DFT results

With PBEsol on r2SCAN+rVV10 geometries, we obtain for a freestanding rutile-type GeO<sub>2</sub> (P42/mnm) nanosheet with (101) faces and a thickness of 6 cation layers ((2×1) cell, 2 HF(ads)/46 Å² on each side) (remark: not checked against measurements) a surface energy (mean of both faces, relative to the crystal and free HF at 0 K) of 0.35 J/m², an energy relative to the bulk rutile (P42/mnm) phase and free HF at 0 K of 85.4 meV per cation and an energy change from the bare film (per HF taken up, negative if favorable) of -1.811 eV.
With HSE06 on r2SCAN+rVV10 geometries, we obtain for a T-phase (P42/nmc) HfO<sub>2</sub> (100) film with 5 layers of metal ions and vacuum on both sides (indices based on a 3.6 × 3.6 × 5.2 Å unit cell, bare surfaces) (remark: not checked against measurements; it may have no barrier to the lower form; only metastable) a surface energy (mean of both faces) of 1.60 J/m², an energy relative to the bulk monoclinic (P21/c) phase of 890.5 meV per cation and a magnitude of the difference between its faces' vacuum levels of 0.00 eV.
With PBEsol on r2SCAN+rVV10 geometries, we obtain for a freestanding rutile-type TiO<sub>2</sub> (P42/mnm) nanosheet with (100) faces and a thickness of 6 cation layers (2×2 lateral cell, per face 1 × 3 O taken out and 1 × 2 N put in their place, per 54 Å² cell) (remark: not checked against measurements) a surface energy (mean of both faces, relative to the crystal and free NH3 and H2O at 0 K) of 2.12 J/m², an energy change from the bare film (per 3 O replaced by 2 N, taking up NH3 and giving off H2O, negative if favorable) of 4.406 eV and a magnitude of the difference between its faces' vacuum levels of 0.05 eV.
With r2SCAN+rVV10, we obtain for a T-phase (P42/nmc) Hf<sub>0.5</sub>Zr<sub>0.5</sub>O<sub>2</sub> (112) film with 8 layers of metal ions and vacuum on both sides (Miller indices referred to a 3.6 × 3.6 × 5.2 Å cell, alternating Hf and Zr planes, 1 O each replaced by 2 F per surface per 37 Å² cell) (remark: not checked against measurements; it may have no barrier to the lower form; only metastable) a surface energy (mean of both faces, relative to the crystal and free HF and H2O at 0 K) of 0.54 J/m², an energy relative to the bulk monoclinic (P21/c) phase and free HF and H2O at 0 K of 248.2 meV per cation, an energy above the lowest structure found for this film of 48 meV per cation and a magnitude of the difference between its faces' vacuum levels of 0.22 eV.
Calculations on the 10-cation-layer free-standing (110) slab of NaCl-type ZnO (Fm-3m) ((2×2) cell, 3 HF(ads)/51 Å² on each side) with PBEsol on r2SCAN+rVV10 geometries (remark: not checked against measurements) yield a surface energy (mean of both faces, relative to the crystal and free HF at 0 K) of -0.41 J/m², an energy relative to the bulk wurtzite (P63mc) phase and free HF at 0 K of 160.4 meV per cation, an energy of the crystal that it was cut from relative to the bulk wurtzite (P63mc) phase of 226.5 meV per cation and an energy change from the bare film (per HF taken up, negative if favorable) of -2.158 eV.
As measured, Co (Fm-3m) has a mean surface energy of 1.95 J/m² (solid at melting point). Calculations on Co (4-1-30) (P6<sub>3</sub>/mmc) (unreconstructed stepped surface, (10-10) terraces with closely spaced top two planes, PBEsol minimum-energy edge termination with 7-fold coordinated Co as its least coordinated atom) with LDA on rescaled PBEsol geometries (remark: not checked against measurements) yield a surface energy of 3.19 J/m².
Calculations on a T-phase (P42/nmc) ZrO<sub>2</sub> (101) film with 5 layers of metal ions and vacuum on both sides (3 adsorbed NH<sub>3</sub> per face per 45 Å² surface unit cell, indices based on a 3.6 × 3.6 × 5.2 Å unit cell) with LDA on r2SCAN+rVV10 geometries (remark: not checked against measurements) yield a surface energy (mean of both faces, relative to the crystal and free NH3 at 0 K) of 0.12 J/m² and an energy relative to the bulk monoclinic (P21/c) phase and free NH3 at 0 K of 88.5 meV per cation.